compound & method & maximum phonon frequency (HSE06) [cm-1] & rms vibrational amplitude of oxygen along a single axis at 0 K with the HSE06 hybrid functional [Å] & HSE06 mean force constant of O [N/m] & rms vibrational amplitude of oxygen along a single axis at 298 K with the HSE06 hybrid functional [Å] & average O phonon frequency (HSE06) [cm-1] \\
\hline
rhombohedral copper(I) ferrite & harmonic phonons in HSE06 (as a correction to r2SCAN's, with PBEsol+U's Born charges) & 739 & 0.0524 & 217 & 0.075 & 457 \\
delafossite copper(I) chromite & harmonic phonons in HSE06 (as a correction to r2SCAN's, with PBEsol+U's Born charges) & 757 & 0.0491 & 269 & 0.068 & 516 \\